DFT results

r2SCAN gives Zn substituting for Ga in HfCuGaAl in Pmmm (1 in 8) a lattice constant a of 3.935 Å, a lattice constant b of 3.949 Å, a lattice constant c of 4.039 Å, a mean distance from the doped site to its 12 nearest neighbours of 2.794 Å and a change in volume per atom of -0.009 %.

HSE06 gives CaTiO3 in No. 74 a lattice constant a of 5.412 Å, a lattice constant b of 7.589 Å and a lattice constant c of 5.414 Å.

r2SCAN predicts that YbPtSb in No. 216 has a lattice constant a of 6.572 Å, a density of 11.47 g/cm³, a mean distance to the nearest neighbour of 2.846 Å and a shortest distance between two atoms of 2.846 Å. When it is measured, a = 6.47 Å (half-Heusler MgAgAs type, X-ray diffraction).

r2SCAN predicts that a P substitutional on N (P_N) (site 1 of 4) in HfNbCN in No. 99 (with 25% phosphorus) has a lattice constant a of 3.201 Å, a lattice constant c of 19.51 Å, a mean distance from the doped site to its 6 nearest neighbours of 2.658 Å and a change in volume per atom of 8.497 %.

r2SCAN gives a Si substitutional on As (Si_As) in 2H-InAs (with 6.25% silicon) a lattice constant a of 4.308 Å, a lattice constant c of 7.083 Å, a mean distance from the doped site to its 4 nearest neighbours of 2.572 Å and a change in volume per atom of -0.324 %.

r2SCAN predicts that a Ge substitutional on Al (Ge_Al) in FeSi-type PtAl (1/16 substitution) has a lattice constant a of 4.884 Å, a mean distance from the doped site to its 7 nearest neighbours of 2.617 Å and a change in volume per atom of 0.373 %.

HSE06 predicts that a Si substitutional on P (Si_P) in CaSnP2O8 in No. 12 (1/6 substitution) has a lattice constant a of 8.129 Å, a lattice constant b of 5.305 Å, a lattice constant c of 7.147 Å, a mean distance from the doped site to its 4 nearest neighbours of 1.626 Å and a change in volume per atom of 0.349 %.

r2SCAN gives a Cu substitutional on Mg (Cu_Mg) in Mg2InCr3S8 in No. 166 (1/4 substitution) (remark: not the ground state) a lattice constant a of 7.199 Å, a lattice constant c of 18.09 Å, a mean distance from the doped site to its 4 nearest neighbours of 2.347 Å and a change in volume per atom of -2.097 %.

r2SCAN gives ZrTiN2 in No. 164 a lattice constant a of 3.068 Å and a lattice constant c of 10.63 Å.

r2SCAN gives a Ge substitutional on Ga (Ge_Ga) in AgGaSTe in No. 24 (with 25% germanium) a lattice constant a of 5.933 Å, a lattice constant b of 6.262 Å, a lattice constant c of 11.30 Å, a mean distance from the doped site to its 4 nearest neighbours of 2.574 Å and a change in volume per atom of 2.002 %.

HSE06 predicts that a Cu substitutional on Si (Cu_Si) (site 2 of 2) in kyanite (Al2SiO5) (1/8 substitution) has a lattice constant a of 5.580 Å, a lattice constant b of 7.153 Å, a lattice constant c of 7.877 Å, a mean distance from the doped site to its 4 nearest neighbours of 1.796 Å and a change in volume per atom of 0.957 %.

r2SCAN gives a Co substitutional on Nb (Co_Nb) in cubic double perovskite Sr2AlNbO6 (1/4 substitution) a lattice constant a of 7.731 Å, a mean distance from the doped site to its 6 nearest neighbours of 1.878 Å and a change in volume per atom of -2.143 %.

r2SCAN gives a W substitutional on Ta (W_Ta) in Ta2Pd3 in No. 139 (1/10 substitution) a lattice constant a of 2.813 Å, a lattice constant c of 19.94 Å, a mean distance from the doped site to its 12 nearest neighbours of 2.785 Å and a change in volume per atom of -0.521 %.

r2SCAN gives ZrV2 in No. 194 a lattice constant a of 5.261 Å, a lattice constant c of 8.216 Å, a density of 6.513 g/cm³, a mean distance to the nearest neighbour of 2.704 Å and a shortest distance between two atoms of 2.568 Å. Measurements on it find a = 5.288, c = 8.664 Å (hexagonal). Measurements on ZrV2 (Fd-3m) find a density of 6.4 g/cm³.

r²SCAN+D3(BJ) gives Hg substituting for Ga (site 1 of 6) in Ga2TeS in Cm (1 in 18) a lattice constant a of 16.37 Å, a lattice constant b of 3.892 Å, a lattice constant c of 10.42 Å, a mean distance from the doped site to its 4 nearest neighbours of 2.592 Å and a change in volume per atom of -0.339 %.

r2SCAN predicts that a Be substitutional on Si (Be_Si) in Mg2SiO4 in No. 164 (1/6 substitution) has a lattice constant a of 5.911 Å, a lattice constant c of 4.788 Å, a mean distance from the doped site to its 4 nearest neighbours of 1.646 Å and a change in volume per atom of -0.701 %.